Simulation summary

## Sn4Ge2S3Te3 [P2/m], at 3 GPa
PET-MAD-S 1.6 (machine-learned potential) results
average volume per atom: 25.8 Å³ per atom

## Ca2LaYCu2Se6 [Pm]
DFT (PBEsol) results
average volume per atom: 24.1 Å³ per atom

## Hf2IrAl5 [C2/m]
DFT (PBEsol) results
average volume per atom: 16.7 Å³ per atom

## LiGaCl4 [I-4], at 1 GPa
DFT (PBEsol) results
average volume per atom: 23.7 Å³ per atom